DFT results

According to B3LYP-D4/C-PCM, TS3 (aqueous In–O cleavage by HF₂⁻, InCl₂(H₂O)-OIn(OH)₂(H₂O) cluster model of In₂O₃) (3 further explicit waters, etchant at 1 mol/L, a path on which the metal first binds the new group; at this point: 2 H transfers) has a In-O distance (bond to the leaving group) of 2.286 Å and a magnitude of the imaginary frequency of 858 cm-1.